Calculations on an O atom (bonded to Mo; one of 2 alike) of intact adsorbed MoO2Cl2 on OH/H-terminated AlN(10-10) (one OH on each top-layer Al, one H on each top-layer N) (adsorbed at a surface density of 1.08 × 10¹⁴ per cm²) with r2SCAN ΔSCF on r2SCAN+rVV10 geometries (remark: not checked against measurements; the surface is metastable, as it has a lower form) yield an O 1s XPS chemical shift referenced to the O atom bonded to Mo in the free MoO<sub>2</sub>Cl<sub>2</sub> molecule of -2.63 eV, a ΔBE_initial(O 1s) vs. O bonded to Mo in MoO<sub>2</sub>Cl<sub>2</sub>(g) of -1.41 eV and an O 1s core-level shift minus its initial-state part, relative to O bonded to Mo in gas-phase MoO<sub>2</sub>Cl<sub>2</sub> of -1.22 eV.
With HSE06, we obtain for the Hf–Cu complex (Hf<sub>Si</sub>–Cu<sub>i</sub>) in α-quartz SiO<sub>2</sub> in P3<sub>2</sub>21 (charge 0, spin 1/2, about C1 symmetry, nucleus: O with 2 Si at 1.63 to 1.64 Å and 1 Cu at 2.17 Å, 2.17 Å from the atom with the most spin) (remark: this charge is never the stable one) a net p-electron spin within the atom's projector augmented-wave sphere of 0.008 electrons.
Calculations on interstitial H in amorphous In-W-Zn oxide (In:W:Zn = 3:1:2) (155-atom sample no. 1, Fermi level at the conduction band minimum, against ½H2) with HSE06 (relaxed in HSE06) (remark: a learned potential made the glass; the activation energy is too high, to judge by measurements on In-Ga-Zn oxides) yield a formation energy of the most stable site plus percolation barrier for migration, charge +1 of 0.61 eV.
Calculations on the reaction RhCp(CO)2(g) + 11/12 O3(g) → Rh(s) + 3/4 CpH(g) + 5/4 CO2(g) + 2 CO(g) + 1/4 H2O(g) with RPBE//rev-vdW-DF2 (remark: this method missed its lab check, putting depositions too far uphill) yield an electronic reaction energy ΔE<sub>r</sub> of -5.60 eV, a reaction free energy ΔG(T = 200 °C, p<sub>i</sub> = 1 bar for each gas) of -7.22 eV, a reaction free energy ΔG(T = 300 °C, p<sub>i</sub> = 1 bar for each gas) of -7.54 eV and a reaction free energy ΔG(T = 400 °C, p<sub>i</sub> = 1 bar for each gas) of -7.85 eV.
With r2SCAN+rVV10, we obtain for pyridine adsorbed on hydroxylated monoclinic ZrO2(-111), with 2.3 terminal OH, 2.3 bridging OH and 2.3 H2O per nm² (molecular adsorbate, areal density 0.75 nm⁻²) (remark: not checked against measurements) an E<sub>ad</sub> (negative values indicate attraction to the surface) of -1.34 eV.
Calculations on the etch step (*Ge)SiF3 → *GeF + SiF2(g) (SiF2 leaving) on Ge(111), with one H on each top Ge atom (1.25 nm² cell) with HSE06-D3(BJ)//r2SCAN+rVV10 (remark: not checked against measurements) yield a ΔE<sub>r</sub> with products still adsorbed of 2.70 eV.
Calculations on a Si atom (bonded to 2 N at 1.76 to 1.77 Å and 2 Si at 2.41 to 2.48 Å; 1.8 Å from the defect's centre; 4.5 Å into the amorphous Si3N4 from the interface at the Ga face (0001) of GaN) at an N vacancy (charge -1; 5.1 Å into the amorphous Si3N4 from the interface at the Ga face (0001) of GaN) in a stack of GaN with Si<sub>3</sub>N<sub>4</sub> films on its polar faces with PBEsol ΔSCF on HSE06 geometries (remark: atoms' shifts narrowly missed their lab check; one small model of the interface; includes a wider rearrangement of the stack; atoms move off their sites; a lower structure may be missing; the frozen core made Si's shifts 12% too large in test molecules) yield a change in the same atom's Si 2p binding energy on introducing the defect of -1.50 eV, an initial-state part of the defect-induced Si 2p BE shift (same atom, with vs. without the defect) of -0.88 eV and a Si 2p ΔBE, final-state part (with defect minus without, same atom) of -0.62 eV.
With PBEsol (partly with r2SCAN force constants) + T-matrix, we obtain for Sn on Ga's site in wurtzite GaN in P63mc (charge +1) (remark: not checked against measurements; the defect's scattering is probably a little low; a charged defect's resonance can depend on the cell's size) a minimum resonant phonon-scattering frequency, sharp or broad, from the phase shifts δ(ω) of 3.9 THz.
Calculations on a surface O atom (bonded to Ga, and to Zr of the adsorbate; 0.4 Å below the adsorbate-free surface's top heavy atom) beside the adsorbed product of the step O-H* + O-Zr(NEtMe)3* → (O)2Zr(NEtMe)2* + HNEtMe (earlier: Zr(NEtMe)4 binds at O-H and loses NEtMe as HNEtMe) on amorphous InGaZnO<sub>4</sub> with 6.9 OH groups/nm² (adsorbed at a surface density of 0.86 × 10¹⁴ per cm²) with r2SCAN ΔSCF on r2SCAN+rVV10 geometries (remark: its lab check passed, but had no case like this; one small patch, and a learned potential made the glass; the surface is metastable, as it has a lower form; the product may have lower forms) yield an O 1s binding energy (referenced to the vacuum level of the adsorbate-free surface, calibrated to one measured line) of 534.51 eV, an O 1s chemical shift referenced to the substrate's own O 1s line of -0.04 eV, an initial-state part of BE(O 1s) − BE(substrate O 1s) of -0.39 eV and a ΔBE_final(O 1s) vs. substrate peak of 0.35 eV.
Calculations on the ligand transfer O* + SiF4 → O-SiF3* + F*, which hands F to a top Y atom (originally bonded to 5 O) on bare bixbyite Y2O3(111) (1.94 nm² cell) with RPBE//r2SCAN+rVV10 (remark: not checked against measurements; the barrier may be largely the molecule's release from another site; the ligand ends on another atom) yield an E(TS) − E(adsorbed state) of 0.22 eV, a relative energy of the transition state, with the separated reactants as zero of -1.13 eV and an activation energy of the reverse reaction of 0.88 eV.
With RPBE//rev-vdW-DF2, we obtain for the surface step SiCH3* + H* → CH4* + Si* over Co/Si-terminated CoSi2(110) an E<sub>a</sub> relative to separately adsorbed reactants of 2.11 eV.
Calculations on P occupying Si sites at the coincidence-lattice interface of tetragonal MoSi<sub>2</sub>(110) against N-terminated TiN(111) (area per solute 0.71 nm², supercell with 4:9 surface cells, rotation angle 0.1°, in-plane strains in TiN of 0.9% and 0.6%) with r2SCAN (remark: this method missed its lab check; an idealized interface, with no sites tried inside the TiN; the fracture surfaces are metastable) yield a ΔW<sub>sep</sub> per solute atom (Rice-Wang), solute on the MoSi<sub>2</sub> fracture surface, negative for embrittlement of -0.94 eV and a segregation-induced change in W<sub>sep</sub> per unit area (solute staying on the MoSi<sub>2</sub> fracture surface) of -0.21 J/m².
Calculations on interstitial Ir (Ir<sub>i</sub>) in 4H-SiC (4H polytype, charge +2, spin 1/2, about Cs symmetry, nucleus: Si with 4 C at 1.76 to 2.04 Å and 1 Ir at 2.18 Å, 2.18 Å from the atom with the most spin) with PBEsol on HSE06 geometries (remark: this charge is never the stable one; sensitive to the k-mesh; the isotropic part lacks core polarization) yield a Si-29 contact hyperfine constant of -5.36 MHz and an anisotropic ²⁹Si hyperfine constant b (A∥ = a + 2b) of -6.84 MHz.
With PBEsol, we obtain for the non-polar Pbcn phase of HfO<sub>2</sub> with 3.12% of the cations replaced by Mg and 6.25% by Ta (stress-free, Hf<sub>29</sub>Ta<sub>2</sub>MgO<sub>64</sub> SQS supercell, one configuration) (remark: not checked against measurements) a pseudocubic lattice parameter, shortest axis of 4.889 Å, an intermediate axis length of the pseudocubic unit cell of 5.189 Å and a long-axis lattice parameter of the pseudocubic cell of 5.710 Å.
Calculations on Cr on Hf's site in HfZrO4 in Pc (net spin 2 μB at charge 0 and 3 μB at charge -1) with r2SCAN (remark: the host also self-traps holes; such energies were too low in their lab check) yield a vertical emission energy for recombination of a valence band hole with the defect in charge state -1 of 0.32 eV and a vertical photoionization energy for hole emission from charge state 0 of 2.50 eV.
Calculations on Hf-site Co (Co<sub>Hf</sub>) in monoclinic HfO<sub>2</sub> in P2<sub>1</sub>/c (charge state -2, 3 unpaired electrons) with PBEsol yield a Co–O distance (4th nearest O atom) of 2.20 Å, a Co–O stretching force constant for the 4th nearest O atom of 0.1 eV/Å², a Co–O distance (5th nearest O atom) of 2.24 Å, a Co–O stretching force constant for the 5th nearest O atom of 0.0 eV/Å², a Co–O distance (6th nearest O atom) of 2.25 Å and a Co–O stretching force constant for the 6th nearest O atom of -0.5 eV/Å².
With HSE06, we obtain for Ga-site Ir (Ir<sub>Ga</sub>) in GaAl<sub>7</sub>N<sub>8</sub> in Cm (atomically ordered alloy) a zero-phonon line for electron capture in charge state +1 of 3.01 eV, a lattice relaxation energy for electron capture by the +1 charge state of 0.71 eV, a mean energy of the phonons coupled to electron capture by a center of charge +1 of 89 meV, a lower bound on the Huang–Rhys factor S for electron capture in charge state +1 of 7.9, a classical activation energy for non-radiative electron capture by a centre of charge +1 of 1.88 eV and a peak emission energy E<sub>em</sub> for electron capture at charge +1 (if radiative) of 2.30 eV.
Calculations on interstitial Cd (Cd<sub>i</sub>) in TiTaN<sub>2</sub> in I4<sub>1</sub>/amd (atomically ordered alloy) with r2SCAN (remark: not checked against measurements; it pushes an atom of Ta off its site) yield a heat of solution of Cd from bulk cadmium of 11.66 eV.
With harmonic transition-state theory on RPBE//rev-vdW-DF2, we obtain for AlFI* → AlF* + I* over the clean Al-terminated D023-ZrAl<sub>3</sub>(110) surface a 200 °C forward rate constant, log10(k/s⁻¹) of 11.5, a 300 °C forward rate constant, log10(k/s⁻¹) of 11.7, a 400 °C forward rate constant, log10(k/s⁻¹) of 11.9 and a base-10 logarithm of the per-site reverse rate constant in s⁻¹ at 300 °C and unit coverages of 11.0.
With r2SCAN, we obtain for Al/H co-substituted polar orthorhombic HfO<sub>2</sub>, Al at 3.12% of the cation sublattice and H at 1.56% of the anion sublattice (stress-free boundary conditions, one quasirandom Hf<sub>31</sub>AlO<sub>63</sub>H simulation cell, whole-cell polarization switching that swaps polar and spacer layers) (remark: not checked against measurements) an energy of the polarization-reversed state with respect to the starting state, for a fixed dopant arrangement of 18.1 meV per formula unit and a P<sub>s</sub> = ΔP/2 along the c axis of 49.3 μC/cm².
Calculations on Ca on Ga's site next to a vacancy of O in beta-Ga2O3 in C2/m (charge +3, spin 1, on the Ga site with 4 O at a mean 1.84 Å and the O site with 3 Ga at a mean 1.91 Å, about C1 symmetry, nucleus: Ga with 4 O at 1.81 to 1.91 Å, 1.91 Å from the atom with the most spin, mean of 2 alike) with DD-PBE0 on HSE06 geometries (remark: the isotropic part lacks core polarization) yield an A<sub>iso</sub>(⁶⁹Ga) of -36.9 MHz and a ⁶⁹Ga anisotropic hyperfine parameter b (A∥ = a + 2b) of -0.58 MHz.
With r2SCAN molecular dynamics, we obtain for one impact of a neutral 50 eV Ar atom on Si(100)-(2×1) with F-saturated dimers (1 F on each dimer Si) (impact along the surface normal, aimed at 0.1 Å from the centre of the broadest gap between the top-lying atoms, b = 1.89 Å relative to Si 1.2 Å below the top and b = 0.15 Å relative to Si 2.5 Å below the top, slab at 0 K, depths from the host's highest atom, sign negative above it) (remark: one trajectory, not a mean) a PE gain (t = 0.8 fs) of -0.03 eV, a PE gain (t = 5 fs) of 0.01 eV, a PE gain (t = 9.2 fs) of 0.10 eV, a PE gain (t = 13.4 fs) of 0.22 eV, a PE gain (t = 17.6 fs) of 0.75 eV and a PE gain (t = 21.8 fs) of 2.95 eV.
Calculations on Te on O's site in bixbyite In2O3 in Ia-3 (in its lowest form at each charge) with HSE06 (remark: not checked against measurements) yield a ΔE<sub>f</sub> (q = +2, E<sub>F</sub> = E<sub>VBM</sub>) at a hydrostatic volume change ΔV/V<sub>0</sub> = -1.5% of 381 meV, a ΔE<sub>f</sub> (q = +2, E<sub>F</sub> = E<sub>VBM</sub>) at a hydrostatic volume change ΔV/V<sub>0</sub> = +1.5% of -375 meV, a formation energy relative to the unstrained crystal at -2% biaxial strain in the (001) plane, most stable orientation, defect charge +2, Fermi energy at the valence band edge of 305 meV, a formation energy relative to the unstrained crystal at +2% biaxial strain in the (001) plane, most stable orientation, defect charge +2, Fermi energy at the valence band edge of -625 meV, a formation enthalpy change of the defect in charge state +2 with uniaxial loading along [110] to -1% strain, preferred orientation, Fermi energy at the valence-band edge of 26 meV and a formation enthalpy change of the defect in charge state +2 with uniaxial loading along [110] to +1% strain, preferred orientation, Fermi energy at the valence-band edge of -145 meV.
With HSE06 on r2SCAN geometries, we obtain for an O atom (bonded to 1 In and 3 Zn; 3.05 Å from the defect) at an O vacancy (charge +2; the missing O was bonded to 1 In and 3 Zn; nearest metals Zn at 2.2 Å, Zn at 2.4 Å, Zn at 2.4 Å, In at 2.6 Å and Zn at 3.1 Å) in amorphous In-Zn oxide (In:Zn = 1:3) (remark: such values missed their lab check; a learned potential made the glass) an electric quadrupole coupling constant C_Q of the O-17 nucleus of 3.12 MHz.